crystal, system, method, result, experimental value
α-Rh₂O₃, at the r²SCAN equilibrium geometry, DD-RSH-CAM with spin-orbit coupling, calculated E_gap 2.59 eV, band gap 1.4 eV (I)
inverse Heusler Fe₂CoSi, -, DFT-PBEsol, heat of formation -0.40 eV/atom, -